Compound & Symmetry & System & Theory & DOS within ~0.2 eV of EF [states/eV per atom] & ⟨vF⟩ [10⁵ m/s] & Elastic strain energy [meV per atom] & Average in-plane stress (σxx + σyy)/2 (tensile > 0) [GPa] \\
\hline
NiSi & Pmmn & (010) in-plane biaxial strain of +2.4% & LDA & 0.291 & 5.849 & 9.068 & 5.067 \\